Calculated properties

According to DFT-LDA, polar orthorhombic (Pca21) Hf0.25Zr0.75O2 with Y on 6.25% of the cation sites and compensating vacancies on 1.56% of the O sites (stress-free, one quasi-random Zr23Hf7Y2O63 cell) (remark: not checked against measurements) has a bulk modulus (Voigt–Reuss–Hill average) of 222 GPa and a G_VRH of 103 GPa.

According to r2SCAN meta-GGA, a pair made of a boron atom occupying a gallium lattice site and beryllium in an interstitial position in hexagonal gallium(III) nitride (charge 0, C1 but nearly Cs symmetry, local vibrational mode: the 6th highest of 13, mostly of atoms other than the defect's B and Be) (remark: may lie within the host's longitudinal optical band) has a ν_harm of 773 cm-1 and a harmonic LVM frequency for ¹⁰B instead of ¹¹B at the defect B site of 774 cm-1.

According to rev-vdW-DF2, solid Ta(C8H16N2)(C5Me5)(NHtBu) (C8H16N2 has SMILES C=C([N-]C(C)C)[N-]C(C)C) (crystal of discrete molecules packed in P21/c, 4 f.u. in the primitive cell) (remark: this method missed its lab check on differences between like compounds; this functional's sublimation energies depend on the pseudopotentials) has a static energy of sublimation ΔE_sub, phonons and molecular vibrations excluded of 132.8 kJ/mol, a heat of sublimation at 298 K (approximated as static energy − 2RT) of 127.8 kJ/mol, a negative of the intermolecular contribution to the lattice energy (−U_inter) of 138.6 kJ/mol and an intramolecular energy change on going from the crystal conformation to the relaxed gas-phase conformation of -5.8 kJ/mol.

At the LAK on r2SCAN geometries level, an O atom (bonded to 2 In, 1 Ga and 1 Zn; 2.88 Å from the defect) at interstitial H (charge -1; as a hydroxyl; nearest metals Zn at 2.2 Å, In at 2.4 Å, In at 2.6 Å, In at 2.8 Å and Ga at 3.3 Å) in amorphous 2:3:1 indium-gallium-zinc oxide (remark: such values missed their lab check; a learned potential made the glass; metals trap two of the electrons, and in HSE06 such forms are almost never as stable as charge +1; the sign means little, as η is near 1) shows a nuclear quadrupole coupling constant C_Q of ¹⁷O of -2.34 MHz.

At the r2SCAN+rVV10 level, WZ Al₀.₈₆Sc₀.₁₄N(0001) between (0001)-oriented titanium plates with no voltage across them (film 8 cation planes thick, ordered alloy, zigzag chains of the rarer cation, hcp Ti coherently strained to the film, one domain, plane 1 next to the interface the polarization points away from) (remark: not checked against measurements; an interface reacted) shows a layer-projected DOS at the Fermi energy, cation layer 1 of 0.041 per eV per cation, a layer-projected DOS at the Fermi energy, cation layer 2 of 0.0030 per eV per cation, a layer-projected DOS at the Fermi energy, cation layer 3 of 0.00044 per eV per cation, a layer-projected DOS at the Fermi energy, cation layer 4 of 4.8e-05 per eV per cation, a layer-projected DOS at the Fermi energy, cation layer 5 of 6e-05 per eV per cation and a layer-projected DOS at the Fermi energy, cation layer 6 of 0.00064 per eV per cation.

At the PBEsol on HSE06 geometries level, Bi on Ti's site in anatase TiO2 (I41/amd) (charge 0, spin 1/2, about D2d symmetry, nucleus: O with 2 Ti at 1.97 to 1.99 Å and 1 Bi at 2.18 Å, 2.18 Å from the atom with the most spin, mean of 2 alike) (remark: this charge is never the stable one) shows a ¹⁷O isotropic hyperfine coupling constant of -13.4 MHz, an A_dip(¹⁷O) (A∥ = A_iso + 2A_dip) of -15.6 MHz, an oxygen-17 quadrupole coupling constant (QCC) of 3.16 MHz and a site spin magnetisation (Voronoi-cell integration) of 0.102 electrons.

According to r2SCAN meta-GGA, GaSb (F-43m) (in shear on (111) along [1-10], other stresses relaxed) has a ΔV/V_0 at shear strain γ = 21% of -0.7 %, a ΔV/V_0 at shear strain γ = 24.5% of -1.1 %, a ΔV/V_0 at shear strain γ = 28% of -1.8 %, a ΔV/V_0 at shear strain γ = 31.5% of -2.7 % and a ΔV/V_0 at shear strain γ = 35% of -3.6 %.

According to LAK on r2SCAN geometries, an In atom (neighbours O at 2.02, 2.09, 2.24 and 2.28 Å; nearest metal Zn at 3.17 Å; 1.91 Å from the defect) at an O vacancy with one H 2.3 Å away (charge 0; as H on metal; the missing O was bonded to 3 In and 1 Zn; the metals nearest to the vacant site are In at 1.9 Å, In at 2.0 Å, In at 2.7 Å, Zn at 2.7 Å and In at 3.4 Å) in amorphous 5:1:3 indium-gallium-zinc oxide (remark: a learned potential made the glass; the structure isn't a minimum in HSE06; this form is never the stable one in HSE06) has a l = 0 component of the spin population in the atom's PAW augmentation sphere of 0.040 electrons, a p contribution to the atom's net spin in its projector augmented-wave (PAW) sphere of 0.055 electrons and an on-site d spin population (PAW sphere) of 0.014 electrons.

At the level of a mean-field microkinetic model on r2SCAN+rVV10//rev-vdW-DF2 (worse than guessing on published processes), Mo thermal ALD on Mo(111) with Mo(N(CH₃)₂)4 as the precursor and H₂O as the co-reactant (doses: 10 Pa for 2 s then 100 Pa for 10 s, with 5 s purges) (remark: this model missed its lab check; the model has no sink for the precursor's carbon, so any that stays limits growth; saturation is unsure, as dense layers rebuild the surface; no growth of Mo, with solid MoO2 favoured; that may be false, as this functional puts deposition too far uphill) shows a net areal density of Mo atoms added per cycle at 200 °C of 0.036 atoms/nm².

According to HSE06 hybrid DFT, vanadium (V, which isn't a vacancy) on Ge's site in rutile GeO2 (P42/mnm) (charge 0, spin 1/2, about D2h symmetry, nucleus: V with 6 O at 1.91 to 1.92 Å, part of the defect and with the most spin) has a site spin magnetisation (Voronoi-cell integration) of 0.985 electrons, a local s-channel spin population (PAW-sphere projection) of 0.007 electrons, a l = 1 component of the spin population in the atom's PAW sphere of 0.010 electrons and an integrated d spin density inside the atomic PAW sphere of 0.977 electrons.

At the DD-r2SCAN level, a silicon atom occupying an aluminum lattice site in θ-aluminium oxide (C2/m, monoclinic) (Al site, CN = 4 (O), d_avg = 1.77 Å, M = 0 μB (q = +1), 1 μB (q = 0)) (remark: one charge is never the lowest (negative U); from an extrapolated curve; such barriers missed their lab check, and real ones can be far lower) shows a classical electron trapping barrier from configuration-coordinate potential energy curves, defect charge +1 before capture of 0.23 eV, a Marcus barrier for conduction-band electron capture by the +1 charge state of 0.24 eV and a Marcus barrier height for hole trapping at the defect with charge 0 of 2.03 eV.

At the DFT (PBEsol) level, chlorine diffusion in bulk face-centered cubic copper (remark: the same calculation in r2SCAN missed its lab check) shows an E(substitutional Cl) − E(most stable Cl state there) of 0.00 eV and an energy of the Cl_Cu–V_Cu pair relative to the most stable Cl state there of 0.47 eV.